Calculated properties

NaBaGaF6 in P312, neutral F vacancy, 27-atom cell, from the pure elements by r²SCAN -> ΔEf 6.0 eV
ZrLa3Sb5 in P6_3/mcm, neutral Sb vacancy (7-fold site), relative to the pure elements, supercell of 36 atoms by vdW-DF2 (remark: doubtful: it includes the strain energy of another functional's geometry) -> ΔEf 1.4 eV
Ga4Al4N7P in Cm, neutral N vacancy (site 7 of 7), 32-atom cell, from the pure elements by r²SCAN+D3(BJ) -> ΔEf 5.6 eV
SnGeTe2 in Cm, neutral Te vacancy (site 6 of 8), relative to the pure elements, supercell of 48 atoms by MACE-MPA-0 (machine-learned potential) -> ΔEf 1.7 eV
Pb4Se3Te in Cmmm, neutral Pb self-interstitial, relative to the pure elements, supercell of 32 atoms by revTPSS (remark: doubtful: it includes the strain energy of another functional's geometry) -> ΔEf 2.2 eV
MgHfNi4 in F-43m, neutral Hf vacancy, 24-atom cell, from the pure elements by r²SCAN -> ΔEf 3.0 eV
MgCd5Te6 in P-4m2, neutral Cd interstitial, 24-atom cell, from the pure elements by r²SCAN+D3(BJ) (remark: doubtful) -> ΔEf 1.9 eV
ZnTiNb2O8 in P2, neutral O vacancy (site 2 of 4), 24-atom cell, from the pure elements by HSE (remark: doubtful: it includes the strain energy of another functional's geometry) -> ΔEf 5.2 eV
Zr2Y3CaN6 in C2/m, neutral N vacancy (next to 1 Ca, 3 Y and 2 Zr), relative to the pure elements, supercell of 36 atoms by GGA-PBEsol -> ΔEf 3.8 eV
Sc2CsF7 in Cmmm, neutral F vacancy (site 2 of 3), relative to the pure elements, supercell of 30 atoms by WC (remark: doubtful: it includes the strain energy of another functional's geometry) -> ΔEf 6.8 eV
FeCo4Al3 in P4/mmm, neutral Fe-on-Al antisite (site 1 of 2), 32-atom cell, from the pure elements by GGA-PBEsol -> ΔEf 1.3 eV
Cu2AgI4 in I-4, neutral Ag vacancy, relative to the pure elements, supercell of 35 atoms by r²SCAN+SOC (remark: doubtful: it includes the strain energy of another functional's geometry) -> ΔEf 0.7 eV
NiFeSr2O6 in Fm-3m, neutral Ni vacancy, relative to the pure elements, supercell of 40 atoms by HSE (remark: doubtful: it includes the strain energy of another functional's geometry) -> ΔEf 7.6 eV
Sn2MnZr6 in P-62m, neutral antisite Mn on the Sn sublattice, relative to the pure elements, supercell of 27 atoms by DFT-LDA (remark: doubtful: it includes the strain energy of another functional's geometry) -> ΔEf 3.3 eV
AlKRbF5 in Pmmm, neutral Al vacancy, relative to the pure elements, supercell of 32 atoms by HSE (remark: doubtful: it includes the strain energy of another functional's geometry) -> ΔEf 18.2 eV
Al7Ta in Fm-3m, neutral antisite Al on the Ta sublattice, 64-site supercell, μ_Al at the Al-rich limit by GGA-PBEsol (remark: doubtful) -> ΔEf -0.5 eV
Zr2CuAs4 in P-4m2, neutral As vacancy (site 2 of 3), 28-atom cell, from the pure elements by DFT-LDA (remark: doubtful: it includes the strain energy of another functional's geometry) -> ΔEf 0.8 eV
AlFe4Si3 in P4/mmm, neutral Fe vacancy, relative to the pure elements, supercell of 32 atoms by DFT-LDA (remark: doubtful: it includes the strain energy of another functional's geometry) -> ΔEf 1.9 eV
Mo3TiSe2Te6 in P3m1, neutral Te vacancy (site 3 of 6), relative to the pure elements, supercell of 36 atoms by r²SCAN+SOC (remark: doubtful: it includes the strain energy of another functional's geometry) -> ΔEf 2.6 eV
SnBa3O in Imma, neutral Ba vacancy (13-fold site), relative to the pure elements, supercell of 30 atoms by SevenNet-0 (machine-learned potential) -> ΔEf 1.1 eV
Mg4RhCu3 in P4/mmm, neutral Mg-on-Cu antisite (site 3 of 3), 32-atom cell, from the pure elements by r²SCAN+SOC (remark: doubtful: it includes the strain energy of another functional's geometry) -> ΔEf 0.6 eV
CaSr2P4 in Cc, neutral Ca vacancy, relative to the pure elements, supercell of 28 atoms by r²SCAN -> ΔEf 4.5 eV
Ga3PdSr3 in P-1, neutral Pd vacancy, relative to the pure elements, supercell of 28 atoms by GGA-PBEsol -> ΔEf 2.0 eV
Li2HgBr4 in P-42m, neutral Li vacancy, 28-atom cell, from the pure elements by LAK (remark: doubtful: it includes the strain energy of another functional's geometry) -> ΔEf 4.6 eV
PtAl4Si in P4/mmm, neutral Pt-on-Al antisite, 24-atom cell, from the pure elements by HSE (remark: doubtful: it includes the strain energy of another functional's geometry) -> ΔEf -0.6 eV
MgCd3Te4 in I-42m, neutral Mg vacancy, 40-atom cell, from the pure elements by r²SCAN (remark: doubtful) -> ΔEf 4.0 eV
Al3CuZr3Si2 in P31m, neutral antisite Zr on the Cu sublattice, relative to the pure elements, supercell of 54 atoms by HSE (remark: doubtful: it includes the strain energy of another functional's geometry) -> ΔEf 3.5 eV
GaIn2PAs2 in P3m1, neutral Ga vacancy (next to 3 As and 1 P), relative to the pure elements, supercell of 48 atoms by r²SCAN+D3(BJ) -> ΔEf 3.8 eV
H4CoO2Br2 in C2/m, neutral O self-interstitial, relative to the pure elements, supercell of 27 atoms by GGA-PBEsol -> ΔEf 0.5 eV
InAs in P4_2/mnm, neutral In self-interstitial, 32-site supercell, μ_In at the In-rich limit by PBEsol+D3 (remark: doubtful: it includes the strain energy of another functional's geometry) -> ΔEf 1.0 eV
SnPd3 in I4/mmm, neutral H interstitial, 32-site supercell, μ_Pd at the Pd-rich limit by PET-OMAD-S (machine-learned potential) -> ΔEf 0.2 eV
InPd2SrSi in P4/nmm, neutral Pd self-interstitial, relative to the pure elements, supercell of 30 atoms by r²SCAN+D3(BJ) -> ΔEf 0.8 eV